Calculations on the reaction Zr* + 4 F* + 4 HI(g) → ZrI4(g) + 4 HF(g) at the added Zr atom (originally bonded to 6 F) on β-ZrF<sub>4</sub>(100) slab with one ZrF<sub>4</sub> unit added (1.54 nm² cell) with HSE06-D3(BJ)//r²SCAN+rVV10 (remark: r2SCAN+rVV10 missed its lab check on which materials etch) yield an overall reaction energy per atom removed of 2.37 eV.
Calculations on the reaction Mn* + 2 Cl* + 2 H2O(g) → Mn vacancy + Mn(OH)2(g) + 2 HCl(g) at a top Mn atom (originally bonded to 5 Cl) on (10-14) MnCl<sub>2</sub> surface (1.58 nm² cell) with HSE06-D3(BJ)//r²SCAN+rVV10 (remark: r2SCAN+rVV10 missed its lab check on which materials etch) yield an overall reaction energy per atom removed of 4.93 eV.
With ωB97M-V//r²SCAN+rVV10, we obtain for the reaction Sn* + 4 F* + CO(g) → Sn vacancy + SnF4(CO)(g) at a top Sn atom (originally bonded to 5 O and 1 F) on rutile-structured SnO<sub>2</sub>(110) after surface fluorination to 9.3 F/nm² (1.29 nm² cell) (remark: not checked against measurements; sensitive to the slab's thickness) an overall reaction energy per atom removed of 5.72 eV.
With RPBE//r²SCAN+rVV10, we obtain for the reaction Mg* + 2 F* + NMe3(g) → Mg vacancy + MgF2(NMe3)(g) at a top Mg atom (originally bonded to 5 F) on (110) MgF<sub>2</sub> surface (1.58 nm² cell) (remark: not checked against measurements) an overall reaction energy per atom removed of 3.38 eV.
Calculations on the reaction Hf* + 4 F* + SiCl4(g) → Hf vacancy + HfF3Cl(g) + SiFCl3(g) at a top Hf atom (originally bonded to 6 F) on (-111) HfF<sub>4</sub> surface (1.78 nm² cell) with rev-vdW-DF2//r²SCAN+rVV10 (remark: r2SCAN+rVV10 missed its lab check on which materials etch) yield an overall reaction energy per atom removed of 2.08 eV.
With RPBE//r²SCAN+rVV10, we obtain for the etch reaction FeCl2(s) + 2 CH3CN(g) → FeCl2(CH3CN)2(g) of FeCl<sub>2</sub> bulk (C2/m) (remark: only r2SCAN+rVV10 has a lab check's verdict) an overall reaction energy per atom removed of -0.57 eV.
Calculations on the reaction Ba* + 2 F* + CO(g) → Ba vacancy + BaF2(CO)(g) at a top Ba atom (originally bonded to 7 F) on (111) BaF<sub>2</sub> surface (1.48 nm² cell) with r²SCAN+rVV10 (remark: not checked against measurements) yield an overall reaction energy per atom removed of 5.73 eV.
Calculations on the reaction Al* + 3 F* + 2 H2O(g) → AlF(OH)2(g) + 2 HF(g) at the added Al atom (originally bonded to 5 F) on α-AlF3(01-12) with one added AlF3 unit (1.92 nm² cell) with RPBE//r²SCAN+rVV10 (remark: r2SCAN+rVV10 missed its lab check on which materials etch) yield an overall reaction energy per atom removed of 2.77 eV.
Calculations on the reaction Hf* + 4 F* + 4 HI(g) → Hf vacancy + HfI4(g) + 4 HF(g) at a top Hf atom (originally bonded to 6 F) on a-HfOF<sub>2</sub> (1.39 nm² cell) with r²SCAN+rVV10 (remark: this method missed its lab check on which materials etch; one site of one small amorphous model) yield an overall reaction energy per atom removed of 4.26 eV.
Calculations on the etch reaction 1/2 Ga2O3(s) + 3 HCl(g) + THF(g) → GaCl3(THF)(g) + 1.5 H2O(g) of Ga<sub>2</sub>O<sub>3</sub> bulk (C2/m) with ωB97M-V//r²SCAN+rVV10 (remark: only r2SCAN+rVV10 has a lab check's verdict) yield an overall reaction energy per atom removed of -1.23 eV.
Calculations on the reaction Cu* + 2 Cl* + 2 Htfac(g) → Cu vacancy + Cu(tfac)2(g) + 2 HCl(g) (tfac = trifluoroacetylacetonate) at a top Cu atom (originally bonded to 4 Cl) on (001) CuCl<sub>2</sub> surface (1.67 nm² cell) with rev-vdW-DF2//r²SCAN+rVV10 (remark: r2SCAN+rVV10 missed its lab check on which materials etch; a lower magnetic state may exist; its electronic state is in doubt) yield an overall reaction energy per atom removed of 2.63 eV.
Calculations on the etch reaction LaCl3(s) + 2 Htfac(g) → LaCl(tfac)2(g) + 2 HCl(g) (tfac = trifluoroacetylacetonate) of LaCl<sub>3</sub> bulk (P63/m) with r²SCAN+rVV10 yield an overall reaction energy per atom removed of 2.62 eV.